Compound; Symmetry; Functional; Remark; Energy of mixing from WO2F2 and MoO2F2 in the Cmcm structure [meV/atom]
MoWO4F4; C2/m; DFT (LDA); doubtful: it includes the strain energy of another functional's geometry; 4.283